DFT results

Calculations on a Ge dangling bond (backed by two Si and one Ge) near the interface of SiO2 on relaxed Si0.25Ge0.75(001) (0.9 Å into the Si0.25Ge0.75 from interface 1, total charge 0, reaction: Ge• + H2 → Ge-H + H) with HSE06 (remark: one path at one site in one model; the released atom ends up bonded, not free; this method missed its lab check) yield a forward reaction barrier of 0.75 eV.
With r2SCAN, we obtain for B in an interstitial site at the commensurate RuAl(110)/TaN(0001) interface, TaN in the WC-type structure with Ta termination (one solute atom per 1.51 nm², matched at 6:10 surface cells, rotated by 24.7°, TaN strained by 1.6% and -0.5%) (remark: not checked against measurements; an idealized interface, with no sites tried inside the TaN; its electronic state is unsure; the host has moments that may be an artifact; the conductor would break within itself first) an E_seg,FS (interstitial site in bulk RuAl, solute on the TaN fracture surface, negative if favourable) of -1.04 eV.
With r2SCAN, we obtain for an In atom (bonded to 6 O; 3.09 Å from the defect) at interstitial H (charge +1; as a hydroxyl; nearest metals Ga at 2.5 Å, Zn at 2.5 Å, Zn at 2.9 Å, In at 3.1 Å and In at 3.4 Å) in amorphous InGaZnO4 of low density (5.24 g/cm³) (remark: not checked against measurements; a learned potential made the glass; without the cell's charged background, about 0.2 eV higher per unit of positive charge; with the core hole its sign may differ) an In 1s binding energy shift in the initial-state approximation, relative to the In mean in the pristine film of -0.23 eV and a change in the atom's initial-state In 1s binding energy on introducing the defect of 0.35 eV.
With transition-state theory on rev-vdW-DF2//r2SCAN+rVV10 (no better than guessing on published processes), we obtain for the initial uptake of tetrakis(dimethylamido)hafnium after the inhibitor acetylacetone (enol) (100 Pa; a full layer wherever it stays) on clean ruthenium (0001) versus OH-terminated amorphous HfO₂ (6.7 OH/nm²) (precursor at 10 Pa) (remark: this method missed its lab check on sticking probabilities; first steps on ideal surfaces, not a film's selectivity; one patch of a glass that a learned potential made; the limits are for a further step that takes 1 s or no time; this approach missed its lab check on selectivity; uptake on HfO2 may be too low) a lower bound on the base-10 logarithm of the uptake rate on Ru(0001) relative to HfO₂ at 150 °C of 9.1, a lower bound on the base-10 logarithm of the uptake rate on Ru(0001) relative to HfO₂ at 250 °C of 7.3, an upper bound on log10 of the uptake-rate ratio, Ru(0001) to HfO₂, at 150 °C of 15.3 and an upper bound on log10 of the uptake-rate ratio, Ru(0001) to HfO₂, at 250 °C of 15.1.
Calculations on the reaction Cl* + H* → HCl(g) (recombinative desorption) at the two atoms of one dimer (Ge-Cl and Ge-H) on otherwise Cl-covered Ge(001)-2×1 (2.56 nm² cell) with RPBE//r2SCAN+rVV10 (remark: not checked against measurements) yield a reaction energy ΔEr to the isolated products of 1.19 eV, a reaction energy with products still adsorbed of 1.12 eV and an energy cost of desorbing the gaseous product from the surface of 0.07 eV.
With harmonic transition-state theory on optB88-vdW//rev-vdW-DF2, we obtain for cyclo[CH₂CH₂CH₂CH₂CH₂CH₂CHCH]* → cyclo[CH₂CH₂CH₂CHCH₂CH₂CHCH]* + H* on Al-terminated θ-CuAl₂(001) (remark: the same calculation in rev-vdW-DF2 missed its lab check on barriers) a log₁₀ of the forward rate constant kf (s⁻¹) at 200 °C of -6.7, a log₁₀ of the forward rate constant kf (s⁻¹) at 300 °C of -3.4, a log₁₀ of the forward rate constant kf (s⁻¹) at 400 °C of -1.0, a common logarithm of the rate constant of the back reaction in s⁻¹ per site, at 300 °C and unit coverages of -0.3 and a reactive sticking coefficient at 300 °C (log10) of -10.4.
With optB88-vdW//r2SCAN+rVV10, we obtain for the reaction RuO4 → RuO3* + O* at a full inhibitor layer of ethanethiol (bound by EtSH → C2H5S* + ½ H2; 5.0 per nm²) on bare TiN(100) (1.78 nm² cell) (remark: not checked against measurements; other bonds change too; the inhibitors move aside, over an unknown barrier) an energy change of reaction from isolated reactants to adsorbed products of -4.52 eV.
With transition-state theory on rev-vdW-DF2//r2SCAN+rVV10, we obtain for the reaction Hf(NMe2)4 → Hf(NMe2)3* + NMe2* (Hf(NMe2)4 = tetrakis(dimethylamido)hafnium) at a full inhibitor layer of butylamine (bound by BuNH2 → C4H10N* + ½ H2; 6.1 per nm²) on bare (110) face of tungsten (1.48 nm² cell, gas at 10 Pa) (remark: not checked against measurements; a surface atom is drawn up, over an unknown barrier; from a constrained structure, not a true saddle; the final products' energy is unknown; with estimated vibrations) a log10 of the net rate per site in s⁻¹ at 150 °C, for this reaction in the absence of competing ones of -117.6, a log10 of the net rate per site in s⁻¹ at 250 °C, for this reaction in the absence of competing ones of -96.5 and a log10 of the net rate per site in s⁻¹ at 350 °C, for this reaction in the absence of competing ones of -82.1.